Q: What does DFT-r2SCAN give for the triclinic Li7TlAg32F40 (100) surface [No. 1]?
A: The surface formation energy is 0.47 J/m2.

Task: estimate the r²SCAN+rVV10 result for the monoclinic Cu2SiTe3 (101) surface [No. 9] (remark: may be polar).
Answer: surface formation energy 0.52 J/m2

Task: estimate the DFT-r2SCAN result for the trigonal TaW3N6 (0001) surface [No. 162].
Answer: surface formation energy 0.05 J/m2

Task: estimate the r²SCAN+rVV10 result for the wurtzite-derived zinc antimony nitride (001) surface (remark: may be polar).
Answer: surface formation energy 1.64 J/m2

Task: estimate the DFT-r2SCAN result for the cubic Be27PoS26 (110) surface [No. 216].
Answer: surface formation energy 0.62 J/m2

Q: What does DFT-PBEsol give for the (001) surface of Ti2RuAl [Pmma]?
A: The surface formation energy is 1.78 J/m2.

Q: What does DFT-PBEsol give for the hexagonal Hf7N (0001) surface [No. 194]?
A: The surface formation energy is 1.92 J/m2.

Task: estimate the r²SCAN+D4 result for the orthorhombic germanium selenide (100) surface.
Answer: surface formation energy 0.22 J/m2